DFT results

Compound	System	Functional	Remark	Result
HF<sub>2</sub>⁻-mediated Si–Ge bond scission in the SiGe model cluster Si(GeH<sub>3</sub>)(OH)F-GeH<sub>3</sub> in water	1 M etchant, 3 more waters treated explicitly, associative channel	ωB97M-V/SMD//B3LYP-D4	this method missed its lab check	free energy of the pre-reaction complex with respect to the isolated reactants at 25 °C 18.3 kJ/mol; Gibbs energy of activation Δ‡G for TS1 measured from the isolated reactants (formation of the Si-F bond, 25 °C) 22.6 kJ/mol; Gibbs energy change from the separated reactants to the first intermediate (adduct) at 25 °C 5.7 kJ/mol; ΔG(IM2) relative to isolated reactants (bond cleaved, new group on central atom, T = 25 °C) 22.6 kJ/mol; G<sub>rel</sub> of the 3rd TS (H transfer, T = 25 °C, zero at separated reactants) 27.0 kJ/mol; Gibbs energy ΔG of the post-reactive complex relative to the reactants at infinite separation (25 °C) -115.8 kJ/mol
aqueous conversion of [Mn(CH2N5)2(H2O)4] (octahedral, sextet, ligand bound by 2 ring N) to [Mn(CH2N5)2(H2O)3] (trigonal bipyramidal, sextet, ligand bound by 2 ring N)	balanced by liquid water; ligand, in any protonation state: 5-aminotetrazolate	LC-ωPBE-D3(BJ)/SMD//B3LYP-D4 with no outer waters	not checked against measurements	standard Gibbs energy difference (products − reactants) at 25 °C 13.2 kJ/mol
isolated Ni adatom on Ir(111) under 1.5% biaxial tensile strain	-	transition-state theory on PBEsol with r2SCAN+rVV10's prefactor	not checked against measurements; functionals disagree on its spin	per-path rate constant for hopping in the lowest-barrier direction at 25 °C 8.9e+07 s⁻¹; per-path rate constant for hopping in the lowest-barrier direction at 100 °C 7.3e+08 s⁻¹; per-path rate constant for hopping in the lowest-barrier direction at 250 °C 8.1e+09 s⁻¹; per-path rate constant for hopping in the lowest-barrier direction at 400 °C 3.1e+10 s⁻¹
N substituting for O near the a-Al<sub>2</sub>O<sub>3</sub>/a-InGa<sub>3</sub>Zn<sub>2</sub>O<sub>8</sub> interface	at a depth of 5.2 Å in amorphous Al<sub>2</sub>O<sub>3</sub> from interface 1, 4-fold coordinated by Al	TASK	one site in one model; not converged with the cell's size; the same calculation in HSE06 missed its lab check	U_eff (q = 0) 0.97 eV